Calculated properties

With r2SCAN+rVV10, we obtain for Sn2SeS (space group R-3m) a ΔHf of -0.43 eV per atom.
Calculations on Rh6La3Ge5 (space group Pmmn) with DFT-r2SCAN yield a ΔHf of -0.92 eV per atom.
Calculations on Ag2AcPbF8 (space group P-1) with DFT-r2SCAN yield a ΔHf of -2.63 eV per atom.
Calculations on NpBa6O8 (space group Fm-3m) with r2SCAN+U yield a ΔHf of -3.02 eV per atom.
With DFT-r2SCAN, we obtain for Ti4Sb2N (space group I4/mmm) a ΔHf of -0.91 eV per atom.
Calculations on Y7Rh6Sn23 (space group P-3m1) with DFT-r2SCAN yield a ΔHf of -0.61 eV per atom.
Calculations on Rh2NiFe3 (space group Cmmm) with DFT-r2SCAN yield a ΔHf of -0.12 eV per atom.
Calculations on Sc5Mg2Rh2Ga (space group P4/mbm) with DFT-r2SCAN yield a ΔHf of -0.55 eV per atom.
With DFT-r2SCAN, we obtain for SrCmIO6 (space group P-31c) a ΔHf of -1.96 eV per atom.
With DFT-r2SCAN, we obtain for Sr2PdAu3As4 (space group P-4m2) a ΔHf of -0.61 eV per atom.
Calculations on RhAg3Cl6 (space group P2_1/c) with DFT-r2SCAN yield a ΔHf of -0.72 eV per atom.
With r2SCAN+rVV10, we obtain for Na2NpCl6 (space group P42/mnm) a ΔHf of -2.19 eV per atom.
Calculations on ordered Cs0.25Na0.5Li0.25H (space group Cmcm) with DFT-r2SCAN yield a ΔHf of -0.29 eV per atom.
Calculations on Ag9Pd3Ba (space group C2/m) with DFT-r2SCAN yield a ΔHf of -0.15 eV per atom.
With DFT-r2SCAN, we obtain for Ti4EuCa3O12 (space group Pm) a ΔHf of -3.45 eV per atom.
Calculations on sarrabusite (Pb5CuSe4O12Cl4) with DFT-r2SCAN yield a ΔHf of -1.14 eV per atom.
With r2SCAN+rVV10, we obtain for CsCl-type KI a ΔHf of -1.65 eV per atom. Experiment gives KI (NaCl type, Fm-3m) a formation enthalpy of -78.3 kcal/mol (298 K).
With DFT-r2SCAN, we obtain for InNi5BaP2 (space group P4/mmm) a ΔHf of -0.59 eV per atom.
Calculations on FeMo5Ta6 (space group Immm) with DFT-r2SCAN yield a ΔHf of -0.16 eV per atom.
With DFT-r2SCAN, we obtain for InHf2ScN (space group P4/mmm) a ΔHf of -0.96 eV per atom.
With r2SCAN+rVV10, we obtain for NpCs3Se4 (space group Cmmm) a ΔHf of -1.39 eV per atom.
Calculations on Rh4SrB4 (space group P4_2/n) with DFT-r2SCAN yield a ΔHf of -0.55 eV per atom.
With DFT-r2SCAN, we obtain for SnGaPd4Mg2 (space group R-3m) a ΔHf of -0.68 eV per atom.
Calculations on AlMnSc2C (space group P4/mmm) with DFT-r2SCAN yield a ΔHf of -0.54 eV per atom.
Calculations on Zr2O(AsO4)2 (space group Cmce) with DFT-r2SCAN yield a ΔHf of -2.45 eV per atom.
With r2SCAN+rVV10, we obtain for Cs5Se3 (space group I4/m) a ΔHf of -1.28 eV per atom.
With DFT-r2SCAN, we obtain for FeNi5P (space group P4/mmm) a ΔHf of -0.29 eV per atom.
With DFT-r2SCAN, we obtain for AuCs2IF8 (space group Immm) a ΔHf of -2.02 eV per atom.
Calculations on ScB12C2 (space group Imma) with DFT-r2SCAN yield a ΔHf of -0.26 eV per atom.
Calculations on GaCu2Sc6 (space group Immm) with DFT-r2SCAN yield a ΔHf of -0.28 eV per atom.
With DFT-r2SCAN, we obtain for Au2LaGe3 (space group I4/mmm) a ΔHf of -0.46 eV per atom.
With r2SCAN+rVV10, we obtain for Ru2Rb3Br9 (space group P6_3/mmc) a ΔHf of -1.13 eV per atom.